InAlSb$_{2}$ (R3m, rhombohedral), (0001) plane strained biaxially by -2%
functional: rev-vdW-DF2
lowest optical phonon at the zone centre (negative if imaginary): 38.38 cm⁻¹

YCo$_{2}$NiGa$_{4}$ (R$\bar{3}$m, rhombohedral)
functional: MACE-MPA-0 (machine-learned potential)
lowest optical phonon at the zone centre (negative if imaginary): 88.55 cm⁻¹